Calculated properties

crystal & system & functional & remark & result \\
\hline
clean Si(001)-(2×1) & reaction SiH4(g) → SiH3* + H* (dissociative adsorption) at facing atoms of two dimer rows (bare Si and bare Si), 2.36 nm² cell & HSE06-D3(BJ)//r²SCAN+rVV10 & not checked against measurements & adsorption energy prior to reaction, negative for binding -0.56 eV \\
α-cristobalite SiO2(101) with 4.9 single silanols per nm² & etch step (*O)3Si(OH) + H3PO4(g) → (*O)2Si(OH)(OPO(OH)2) + *OH (H3PO4 breaking the Si-O back bond), 1.63 nm² cell & HSE06-D3(BJ)//r²SCAN+rVV10 with a ωB97M-V cluster correction & not checked against measurements & pre-reaction adsorption energy (negative = favorable) -1.34 eV; energy of the product state with respect to the non-interacting reactants -0.13 eV \\